Simulation summary

We ran HSE06 hybrid DFT on a F–F defect pair (F_O–F_O) in cubic Y₂O₃ (charge -1, spin 1/2, about C1 symmetry, nucleus: Y with 4 O at 2.19 to 2.34 Å and 1 F at 2.34 Å, with the most spin) (remark: hardly checked against measurements for such a metal; the orbital term is left out, and may be large; the isotropic part lacks core polarization) and found that its ⁸⁹Y isotropic hyperfine coupling constant is -53.0 MHz and its Y-89 axial HFCC b (A∥ = a_iso + 2b) is -2.81 MHz.
We ran r²SCAN+rVV10 on a free-standing (0001) film of hexagonal La₂O₃, space group P-3m1, 6 cation layers thick (2×2 surface cell of 53 Å² with 1 Y on La sites in the second cation layer from the surface, unterminated, Miller indices referred to a 3.9 × 3.9 × 6.1 Å cell) (remark: this method missed its lab check) and found that its yttrium segregation energy with respect to the slab center (negative values favor segregation) is -0.119 eV per Y.
When interstitial hydrogen near the interfaces of Si₃N₄ with the two polar faces of Al₀.₂₅Ga₀.₇₅N (5.7 Å deep in a-Si₃N₄ from interface 2 with the (000-1) N face of Al₀.₂₅Ga₀.₇₅N, coordination 1 N (q = +1), 1 Si (q = -1)) is calculated with HSE06 hybrid DFT (remark: one site in one model; a metastable level; its rebonding leaves an atom further out short of a bond; the defect moves or rebonds away from this site; the H stays a proton, with its electrons on the stack's own atoms; its depth differs with its charge; this method missed its lab check; includes rebonding), the configuration-coordinate difference ΔQ between the 0 and -1 charge states is 11.9 amu^½ Å.
When a P–Al defect pair (P_Si–Al_Si) in zircon-type ZrSiO₄ (charge +1, spin 1/2, about Cs symmetry, nucleus: Zr with 8 O at 2.12 to 2.34 Å, 2.34 Å from the atom with the most spin) is calculated with r²SCAN on HSE06 geometries (remark: the isotropic part lacks core polarization; in a test radical the isotropic part was over 25% off the all-electron value), the ⁹¹Zr dipolar hyperfine term T (A∥ = a_iso + 2T) is 0.44 MHz.
When a Co interstitial in ordered Mg₀.₅Zn₀.₅Se in #115 (alloy with an ordered atomic arrangement) is calculated with HSE06 hybrid DFT (remark: a lower state may be missing; this method missed its lab check on levels), the emission linewidth at 300 K for electron capture by the +2 charge state is 0.35 eV.
When a Zn atom (bonded to 4 O; 1.86 Å from the defect) at an O vacancy (charge +2; the missing O was bonded to 4 Zn; nearest metals Zn at 1.9 Å, Zn at 2.0 Å, Zn at 2.1 Å, Zn at 2.9 Å and Zn at 3.3 Å) in amorphous In-Zn mixed oxide with a molar In-to-Zn ratio of 1:5 is calculated with HSE06 on r²SCAN geometries (remark: such values missed their lab check; a learned potential made the glass), the ⁶⁷Zn quadrupolar coupling constant C_Q is 15.0 MHz.
When the reaction ZrCp(NMe2)3 → Zr(C5H5)(NMe2)2* + NMe2* (dissociative adsorption) on bare siloxane-terminated α-quartz SiO₂(0001) (calculated in a cell of 1.44 square nanometers) is calculated with HSE06-D3(BJ)//r²SCAN+rVV10 (remark: r2SCAN+rVV10 missed its lab check on barriers; may be largely strain; the saddle may be that of another motion), the E_act (adsorbed reactants → TS) is 2.97 eV, the ΔE‡ relative to separated reactants is 2.13 eV and the overall barrier Eb (biggest climb from any state to a downstream state in the energy diagram) is 2.97 eV.
When a S interstitial in TiC in #225 (S kicks out one C and occupies its site, S₂ partial pressure of 1 bar, neglecting compound formation) is calculated with PBEsol on rescaled r²SCAN geometries (remark: not checked against measurements; the lowest interstitial has a host atom off its site, which may take a high barrier to reach; in the undisturbed crystal it would dissolve less, bind to vacancies much more strongly and perhaps move faster), the log10 of the sulfur solubility (atoms per host atom) at 100 °C is -30.6, the log10 of the sulfur solubility (atoms per host atom) at 400 °C is -18.8 and the log10 of the sulfur solubility (atoms per host atom) at 800 °C is -13.3.
We ran DD-r²SCAN on a vacancy–Zr defect pair (Vac_O–Zr_La) in hexagonal La₂O₃ in #164 (ground-state configuration in each charge state) (remark: the supercell may bias an open shell's anisotropy; not checked against measurements) and found that its lowest principal value of the elastic dipole tensor for q = +2, EF = E_VBM (positive = expansive) is -13.3 eV, its median eigenvalue of Pij for q = +2 and EF = Ev (positive = lattice expansion) is -13.3 eV and its P1 in the +2 charge state for EF = Ev (elastic dipole principal values ordered P1 ≥ P2 ≥ P3, positive for dilatation of the crystal) is -1.9 eV.
When the reaction HCOOH* → HCO* + OH* on Ru(10-15) precovered with 1.2 dmpd per nm² (1.69 nm² cell, dmpd: 2,4-dimethylpentadienyl) is calculated with rev-vdW-DF2 (remark: this method missed its lab check on clean surfaces' barriers; any barrier to entering the layer is left out), the Ea,app (from the gas-phase reactant) is -0.78 eV.
We ran collision-limit rate theory on r²SCAN-D4//ωB97X-D3(BJ) on the gas-phase formation of Al(CH₃O)₃ and HCl from Al(CH₃O)₂Cl and CH₃OH by protonolysis (remark: the same calculation in ωB97M-V missed its lab check on rates; no saddle was found, and the real rate may be far lower) and found that its log10 of an upper limit on the rate constant (cm³ molecule⁻¹ s⁻¹) at 100 °C in the high-pressure limit is -14.1, its log10 of an upper limit on the rate constant (cm³ molecule⁻¹ s⁻¹) at 200 °C in the high-pressure limit is -13.3, its log10 of an upper limit on the rate constant (cm³ molecule⁻¹ s⁻¹) at 300 °C in the high-pressure limit is -12.8 and its log10 of an upper limit on the rate constant (cm³ molecule⁻¹ s⁻¹) at 400 °C in the high-pressure limit is -12.4.
We ran optB86b-vdW on r²SCAN geometries on vacancy-mediated Pt diffusion in Ta₂N in #162 (Ta-substitutional, in a pair with V_Ta, rich limits at Δμi = 0 or zero vacancy formation energy, whichever is reached first, without other compounds) (remark: the same calculation in r2SCAN missed its lab check; diffusion in real samples may be far faster) and found that its diffusion activation energy at the equilibrium vacancy concentration under Ta-rich conditions is 5.69 eV and its diffusion activation energy at the equilibrium vacancy concentration under N-rich conditions is 4.14 eV.
When the recoil ejection of HfF2 from the surface of fluorinated monoclinic HfO2(-111), with 18.3 F per nm², then modified (O replaced by 2 F: 2.3 per nm²) (10.04 eV kick of the HfF₂ group as a whole away from the surface along its normal, attached through 5 Hf-F bonds, Hf 1.52 Å below the topmost atom, 1.31 nm² cell at 0 K, one trajectory, fragment = kicked atoms with any co-departing ligands, minus dropped ones) is calculated with r²SCAN molecular dynamics (remark: may be off, as the trajectory didn't conserve energy well), the peak force opposing the fragment's departure is 4.94 eV/Å and the height gained by the departing fragment at the maximum pull-back force is 1.25 Å.
We ran HSE06//r²SCAN+rVV10 on the removal of one surface atom as GeCl4(g) on initially bare Ge(100), with buckled dimers (p(2×2)), after adsorbing 9.4 Cl per nm² (1.28 nm² cell) (remark: not checked against measurements; a rebuilt layer, which a real surface needn't reach; an upper bound) and found that its removal energy of the most easily removed site found, with surface species providing any ligands is 0.54 eV.
We ran DD-r²SCAN on a Li–Au defect pair (Liᵢ–Au_Si) in Si (total magnetic moment 1 μB for q = -1 and 0 μB for q = -2) (remark: such values missed their lab check) and found that its vertical photoionization energy for electron emission from charge state -2 is 0.13 eV and its vertical emission energy for radiative hole capture at charge state -2 is 1.02 eV.
When a Sr–Si defect pair (Sr_Hf–Si_Hf) in ordered Hf₀.₅Zr₀.₅O₂ in #7 (polar orthorhombic phase, Hf and Zr in alternate (001) planes, charge -1, spin 1/2, about C1 symmetry, nucleus: Hf with 7 O at 2.07 to 2.21 Å, 2.14 Å from the atom with the most spin) is calculated with DD-PBE0 on HSE06 geometries (remark: this charge is never the stable one), the Voronoi atomic spin population ρ is -0.008 electrons.